First-principles data

substitutional Si on the Ge site at the Y3Ge5(0001)/Ge(111) interface, 1.2×10¹⁴ per cm² by hybrid DFT (HSE06) (remark: an idealized interface; the same calculation in r2SCAN failed its lab check) -> barrier height for electrons (ΦB,n) 0.11 eV, Schottky barrier height for holes 0.64 eV